crystal, space group, method, result
Br1 N1 O1, #8, HSE06+D3, theoretical least direct gap 2.65 eV; density 2.94 g/cm³; energy above competing phases 242 meV/atom
Co1 K2 Mn1 O4, #82, r2SCAN+U, energy of formation -1.64 eV per atom